DFT results

Q: What does DFT-r2SCAN give for orthorhombic tin telluride (Sn₂Te₃) in Pnma?
A: The K_0 is 18 GPa.

Task: estimate the DFT-r2SCAN result for cubic barium bismuth oxide (Ba₃BiO) in Pm3̄m.
Answer: ρ(300 K) 42.3 μΩ cm